Simulation summary

formula & space group & system & theory & remark & quadrupole coupling eQVzz/h of ¹¹⁵In [MHz] \\
\hline
bixbyite In2O3 & Ia-3 & Ga on In's site next to Zn on In's site, charge 0, spin 1/2, on the In site with 6 O at a mean 2.18 Å and the In site with 6 O at a mean 2.19 Å, about C1 symmetry, nucleus: In with 6 O at 2.13 to 2.27 Å, 4.83 Å from the atom with the most spin & PBEsol on HSE06 geometries & a lower, rearranged state exists; the sign means little, as η is near 1 & 95.0 \\